Calculated properties

r²SCAN run on amorphous In-Ga mixed oxide with a molar In-to-Ga ratio of 1:1, O atom (neighbours Ga at 1.82 Å (which has 5 O), In at 2.19 Å (5 O), In at 2.23 Å (6 O), In at 2.58 Å (7 O); 2.36 Å from the defect) at an O vacancy with one H 2.4 Å away (charge -1; as H on metal; the missing O was bonded to 1 In and 2 Ga; the metals nearest to the vacant site are Ga at 1.3 Å, In at 1.9 Å, Ga at 2.2 Å, Ga at 3.6 Å and In at 3.6 Å) (remark: such values missed their lab check; a learned potential made the glass; metals trap two of the electrons, and in HSE06 such forms are almost never as stable as charge +1) finished: C_Q (e²qQ/h) of ¹⁷O = 2.29 MHz, electric-field-gradient (EFG) asymmetry η = 0.42
HSE06 on r²SCAN geometries run on amorphous Ga-Zn mixed oxide with a molar Ga-to-Zn ratio of 1:5, O atom (bonded to 4 Zn; 2.24 Å from the defect) at an O vacancy holding two H (charge +2; as one H on metal and a hydroxyl; the missing O was bonded to 1 Ga and 3 Zn; nearest metals Ga at 1.7 Å, Zn at 2.1 Å, Zn at 2.1 Å, Zn at 2.3 Å and Zn at 3.4 Å) (remark: such values missed their lab check; a learned potential made the glass; the sign means little, as η is near 1) finished: C_Q (e²qQ/h) of ¹⁷O = 2.33 MHz
r²SCAN run on polar orthorhombic (Pca21) Hf0.5Zr0.5O2 with Sr on 6.25% of the cation sites and W on 6.25% of the cation sites, stress-free, one quasi-random Hf14Zr14Sr2W2O64 cell (remark: not checked against measurements) finished: Hill bulk modulus, BH = 174 GPa, Hill shear modulus, GH = 94 GPa
LAK on r²SCAN geometries run on non-crystalline In–Ga–Zn oxide with [In]:[Ga]:[Zn] = 2:3:1, In atom (neighbours O at 2.07, 2.09 and 2.12 Å; nearest metal Ga at 3.09 Å; 2.63 Å from the defect) with the most spin in its sphere at an O vacancy holding one H (charge 0; as H on metal; the missing O was bonded to 1 In and 2 Ga; nearest metals Ga at 1.8 Å, Ga at 2.0 Å, In at 2.5 Å, In at 2.6 Å and Ga at 3.5 Å) (remark: not checked against measurements; a learned potential made the glass; it may ionize in a larger cell; the isotropic part lacks core polarization; this form is never the stable one in HSE06) finished: isotropic hyperfine parameter a for In-115 = 5535 MHz, A_min(¹¹⁵In) (hyperfine principal value of smallest magnitude) = 5469 MHz, middle eigenvalue of the In-115 hyperfine matrix (ordered by magnitude) = 5470 MHz, ¹¹⁵In hyperfine coupling tensor principal component (largest in magnitude) = 5665 MHz
r²SCAN run on non-crystalline In–Ga–Zn oxide with [In]:[Ga]:[Zn] = 1:2:1, O atom (bonded to 2 Ga and 2 Zn; 2.72 Å from the defect) at an O vacancy holding one H (charge -1; as H on metal; the missing O was bonded to 2 Ga and 1 Zn; nearest metals Ga at 1.4 Å, Ga at 2.1 Å, Zn at 2.6 Å, Ga at 2.9 Å and Ga at 3.1 Å) (remark: such values missed their lab check; a learned potential made the glass; it may ionize in a larger cell; metals trap two of the electrons, and in HSE06 such forms are almost never as stable as charge +1) finished: C_Q (e²qQ/h) of ¹⁷O = 1.99 MHz, electric-field-gradient (EFG) asymmetry η = 0.87
r²SCAN ΔSCF on r²SCAN+rVV10 geometries run on bare (101̄0) face of GaN, surface Ga atom (bonded to 3 N, and to F of the adsorbate; 0.1 Å below the adsorbate-free surface's top heavy atom; one of 2 alike) beside the adsorbed product of the step WF6 → WF5* + F*, adsorption density 1.01 nm⁻² (remark: its lab check passed, but had no case like this; its calibration, in a metal, may not carry over; the product may have lower forms) finished: binding energy Eb of the gallium 2p3/2 level with respect to the vacuum level of the surface without adsorbates (calibrated to one measured line) = 1122.07 eV
rev-vdW-DF2 run on the reaction Al(N(CH3)2)Cl* → Al(N(CH3)2)* + Cl* on Al-terminated D023-ZrAl3(110) (remark: this method puts whole depositions too far uphill) finished: reaction energy E_rxn, non-interacting separate adsorbates = 0.42 eV
CCSD(T) with measured sublimation enthalpies run on deposition of solid Ni from gaseous Ni(CO)₄ and H₂O₂ by Ni(CO)₄ + 4 H₂O₂ → Ni + 4 CO₂ + 4 H₂O, with all other species gaseous finished: enthalpy of reaction at 298 K = -14.14 eV
BEEF-vdW on rev-vdW-DF2 geometries run on clean Co(0001), ordered monolayer of the alkyne C20H38 (R-C≡CH → RCC* + ½ H2, R = octadecyl), surface density 5.44 molecules per nm², 2 in each cell (remark: not checked against measurements; uncertain by about 0.2 μB) finished: FM slab spin moment difference, coated minus uncoated = -1.2 μB per molecule
r²SCAN+rVV10 run on regular Si-O bond near the interface of SiO₂-covered Si₀.₇₅Ge₀.₂₅(001) strained to the Si lattice constant, 0.8 Å into the amorphous SiO2 from interface 1, total charge 0, reaction: among the atoms of Si-O + HCl, a step that breaks Cl-H and forms Si-Cl and O-H (remark: one path at one site in one model; a more direct path may be much lower; not checked against measurements) finished: energy of the transition state with respect to the neutral site plus free HCl = 1.57 eV
r²SCAN on HSE06 geometries run on wurtzite AlN [P63mc], Ti on Al's site next to Zr on Al's site, charge +1, spin 1/2, about Cs symmetry, nucleus: Zr with 5 N at 2.03 to 2.87 Å, part of the defect, 3.12 Å from the atom with the most spin (remark: hardly checked against measurements for such a metal; the isotropic part lacks core polarization; in a test radical the isotropic part was over 25% off the all-electron value) finished: anisotropic component (A∥ − A_iso)/2 of the ⁹¹Zr hyperfine tensor = -2.26 MHz
r²SCAN with half a core hole run on amorphous Ga-Zn oxide (Ga:Zn = 2:1), O atom (neighbours Ga at 1.81 Å (which has 4 O), Ga at 1.83 Å (4 O), Zn at 2.05 Å (5 O)), defect-free, quenched sample 2, 1 eV broadening, energy scale calibrated to ZnO's measured peak (remark: not checked against measurements; a learned potential made the glass) finished: X-ray absorption cross-section σ at O K-edge peak 1 of 2 = 1.16 Mb, O K-edge absorption cross section at the 2nd of 2 peaks = 0.93 Mb
B3LYP-D4/C-PCM run on first intermediate in the aqueous cleavage of the Si-C bond of SiF3-CH2F (a cluster model of a low-k film, as made or after a plasma) by HF2⁻, 3 further explicit waters, etchant at 1 mol/L, associative path; at this point: adduct finished: Si(central)–C(leaving) bond length = 1.891 angstrom
LAK on r²SCAN geometries run on non-crystalline In–Ga–Zn oxide with [In]:[Ga]:[Zn] = 1:3:2, O atom (bonded to 1 In and 2 Ga at 1.85 to 2.34 Å), melt-quench model no. 6, without defects (remark: such values missed their lab check; a learned potential made the glass) finished: C_Q (e²qQ/h) of ¹⁷O = 4.78 MHz
LDA run on Mg-substituted perovskite SrZrO₃ (1 Mg on Sr sites per 8 formula units), stress-free, space group Pm, pseudocubic axes a ≤ b ≤ c, single domain at 0 K and fixed strain (remark: the same calculation in r2SCAN+rVV10 missed its lab check) finished: average static permittivity ⟨εs⟩ = 29.5, static dielectric tensor component εaa = 29.8, static permittivity εb = 30.2, static εr along c = 28.5
DD-r²SCAN run on monoclinic gallium sesquioxide, nearest-neighbor Hᵢ–C_O pair, at the O site with 3 Ga neighbors (average distance 1.91 Å), spin moment 0 μB in the +1 charge state and 1 μB in the 0 charge state, with the +1 charge state in a metastable structure (remark: a lower electronic state was found; one charge is never the lowest (negative U); one vibration describes it poorly; from an extrapolated curve; such values missed their lab check) finished: Huang–Rhys factor on the q = 0 potential energy surface, starting from the q = +1 structure = 67
RPBE//rev-vdW-DF2 run on NH2 adsorbed on Al-terminated NiAl(100) (remark: the same calculation in rev-vdW-DF2 missed its lab check) finished: formation energy with NH₃(g) and H₂(g) as reference states = -1.36 eV
r²SCAN run on In₂O₃ in the amorphous state, H atom (of a hydroxyl; nearest O at 1.028 and 1.56 Å; its O has In at 2.20 Å (which has 5 O), In at 2.27 Å (4 O), In at 2.27 Å (6 O)) at interstitial H (charge -1; as a hydroxyl; nearest metals In at 2.5 Å, In at 2.6 Å, In at 2.8 Å, In at 2.9 Å and In at 3.3 Å) (remark: such values missed their lab check, which had only other elements; a learned potential made the glass; it may ionize in a larger cell; metals trap two of the electrons, and in HSE06 such forms are almost never as stable as charge +1) finished: ²H C_Q = 0.144 MHz, electric-field-gradient (EFG) asymmetry η = 0.05
optB88-vdW on rev-vdW-DF2 geometries run on clean Ir(111), ordered monolayer of the thiol C10H5F17S (R-SH → RS* + ½ H2, R = 1H,1H,2H,2H-perfluorodecyl) (remark: this kind of calculation missed its lab check) finished: grafting density σ with minimum energy per molecule (σ = 2.24, 2.62 or 3.14) = 2.62 molecules/nm²
r²SCAN run on monoclinic hafnium(IV) oxide, nearest-neighbor Ta_Hf–Ca_Hf pair, lowest-energy structure taken separately for each charge (remark: the supercell may bias an open shell's anisotropy; not checked against measurements) finished: lowest principal value of the defect elastic dipole, q = -2, Fermi energy at the valence-band maximum (expansion positive) = 4.7 eV, intermediate principal value of the force dipole tensor (elastic dipole, positive for dilation of the crystal) in the -2 charge state, EF at the valence band top = 6.2 eV, largest principal value of the elastic dipole tensor in charge state -2 with the Fermi level at the VBM (positive for lattice expansion) = 15.2 eV
r²SCAN run on non-crystalline In–Ga–Zn oxide with [In]:[Ga]:[Zn] = 1:3:6, O atom (bonded to 1 Ga and 3 Zn; 3.85 Å from the defect) at an O vacancy (charge +2; the missing O was bonded to 1 Ga and 2 Zn; nearest metals Zn at 2.3 Å, Zn at 2.4 Å, Zn at 2.9 Å, Ga at 3.0 Å and Ga at 3.1 Å) (remark: not checked against measurements; a learned potential made the glass; includes a lasting rearrangement of the glass; without the cell's charged background, about 0.2 eV higher per unit of positive charge; with the core hole its sign may differ) finished: initial-state O 1s core-level binding energy shift relative to the O average in the defect-free film = 0.19 eV, ΔEB(O 1s, initial state) with respect to the same site in the defect-free cell = -0.07 eV
HSE06 run on hafnium zirconate [Pc, #7], nearest-neighbor Ga_Hf–Ga_Hf pair, polar orthorhombic phase, Hf and Zr in alternate (001) planes, charge -1, spin 1/2, about C1 symmetry, nucleus: O with 1 Ga at 1.90 Å, 1 Zr at 2.16 Å and 1 Hf at 2.23 Å, 2.88 Å from the atom with the most spin (remark: this charge is never the stable one) finished: smallest-magnitude principal value of the ¹⁷O hyperfine tensor = -0.21 MHz, ¹⁷O A-tensor eigenvalue of intermediate magnitude = -0.39 MHz, ¹⁷O principal hyperfine coupling constant (largest in magnitude) = -15.1 MHz, core correction A1c to the ¹⁷O Fermi-contact hyperfine coupling = 3.97 MHz
RPBE//r²SCAN+rVV10 run on α-cristobalite SiO2(101) with 4.9 NH2 per nm², etch step (*O)3Si(NH2) + HF(g) → (*O)2SiF(NH2) + *OH (HF breaking the Si-O back bond), 1.63 nm² cell (remark: r2SCAN+rVV10 missed its lab check on barriers; a higher saddle may lie on the way; the saddle covers only a later part of the step; the surface is metastable, as it has a lower form) finished: ΔE‡ relative to the adsorbed reactants = 1.52 eV, relative TS energy (separated reactants = 0) = 1.09 eV
rev-vdW-DF2 run on reaction Ru(Me-amd)2(CO)2* → Ru(Me-amd)2(CO)* + CO* on Ru(0001) precovered with 15.7 Zn per nm², 1.59 nm² cell, Me-amd: N,N'-dimethylacetamidinate (remark: this method missed its lab check on clean surfaces' barriers; the clean surface was searched harder than the layer; it binds differently on the clean surface) finished: ETS(covered) − ETS(clean), both relative to the gas phase = 5.06 eV
r²SCAN run on N substituting for O near the SiO₂/GaN interfaces on both polar faces, 2.6 Å into the amorphous SiO2 from interface 2, the N face, (000-1), of GaN against SiO2, at a site bonded to 2 Si, Fermi level at the VBM of GaN, against N2 molecules and O2 molecules (remark: one site in one model; not checked against measurements) finished: formation energy, charge state +1 = 4.42 eV, formation energy, charge state 0 = 4.94 eV, formation energy, charge state -1 = 6.54 eV
DD-RSH-CAM run on hafnium(IV) silicate [I4₁/amd, #141], Ag_Hf finished: nearest-neighbour Ag–O distance, charge state +1 = 2.10 angstrom, Ag dopant offset from the lattice site at q = +1 = 0.34 angstrom, nearest-neighbour Ag–O distance, charge state -1 = 2.12 angstrom, Ag dopant offset from the lattice site at q = -1 = 0.32 angstrom, nearest-neighbour Ag–O distance, charge state -2 = 2.18 angstrom, Ag dopant offset from the lattice site at q = -2 = 0.00 angstrom
optB88-vdW//rev-vdW-DF2 run on the reaction HCHO* → HCO* + H* on Rh(111) precovered with 3.0 CH2CHCH2 per nm², 1.01 nm² cell (remark: not checked against measurements) finished: reaction energy E_rxn, non-interacting separate adsorbates = -0.47 eV
RPBE on r²SCAN+rVV10 geometries run on ferroelectric orthorhombic (Pca2_1) Hf₀.₅Zr₀.₅O₂(001) sandwiched between short-circuited Ni(001) electrodes, ferroelectric: ordered alloy, 10 cation layers, single domain, electrodes: FCC Ni strained to the ferroelectric, interfaces: abrupt, polarization reference: cubic fluorite (remark: the same calculation in r2SCAN+rVV10 missed its lab check; includes any change in the interface's bonding) finished: ferroelectric modulation of the electron barrier height (polarisation away from minus towards the electrode) = -0.47 eV
RPBE on r²SCAN geometries run on initially clean W(110) with 7.1 Cl atoms added per nm², recoil ejection of WCl2 from the surface, kick along the outward normal to the group WCl2 as a whole with ligands that it shared with its neighbours, which has 10 W-W and 4 Cl-W bonds to the surface and whose W lies 1.93 Å below the highest atom, 0.85 nm² cell at 0 K (remark: the same calculation in r2SCAN missed its lab check on differences between elements' cohesive energies) finished: unrelaxed binding energy of WCl₂ (cost of removal as a neutral unit, all atoms fixed) = 10.63 eV
HSE06 run on B on Si's site with added H near the interface of pseudomorphic Si0.75Ge0.25 on Si(001), at a depth of 3.4 Å in the Si from interface 1 (remark: one site in one model; not checked against measurements) finished: binding energy (positive if bound) relative to interstitial H 6.8 Å into the Si (Fermi level at the VBM of Si0.75Ge0.25) = 0.88 eV, binding energy (positive if bound) relative to interstitial H 6.8 Å into the Si (Fermi level at mid-gap of Si0.75Ge0.25) = 0.88 eV, binding energy (positive if bound) relative to interstitial H 6.8 Å into the Si (Fermi level at the CBM of Si0.75Ge0.25) = 0.08 eV
r²SCAN run on bromellite (beryllium monoxide), nearest-neighbor Hᵢ–Li_Be pair, charge 0, Cs symmetry, atom: the defect's Li, with 1 H, 4 O and 3 Be as neighbours finished: single-atom spring constant k_max along the stiffest direction with all other atoms clamped = 15.5 eV/Å², on-site IFC (intermediate axis, other atoms fixed) = 13.6 eV/Å², smallest eigenvalue of the on-site force-constant matrix with all other atoms held fixed = 9.39 eV/Å²
PBEsol on HSE06 geometries run on α-aluminum(III) oxide, nearest-neighbor Si_Al–Ca_Al pair, charge +2, spin 1, about C1 symmetry, nucleus: O with 3 Al at 1.86 to 1.94 Å, 1 O at 2.13 Å and 1 Ca at 2.14 Å, 5.82 Å from the atom with the most spin finished: ¹⁷O isotropic hyperfine coupling constant = -22.6 MHz, axial component of the ¹⁷O hyperfine tensor, (A∥ − A_iso)/2 = -29.6 MHz, ¹⁷O quadrupolar coupling constant CQ = -4.96 MHz, atomic spin population (Voronoi partitioning) = 0.367 electrons